When the reaction O-H* + MoOF4 → O-MoOF3* + HF at a full inhibitor layer of acetic acid (bound by AcOH + OH* → C2H3O2* + H2O; 3.4 per nm²) on amorphous SiO2 with 4.1 OH per nm² (1.45 nm² cell) is calculated with r²SCAN+rVV10 (remark: one patch of a glass that a learned potential made; the slab has a lower form), the r‡(H–F) for the reacting atoms is 1.02 angstrom, the r‡(Mo–O) for the reacting atoms is 2.16 angstrom, the r‡(O–H) for the reacting atoms is 1.37 angstrom and the r‡(Mo–F) for the reacting atoms is 2.43 angstrom.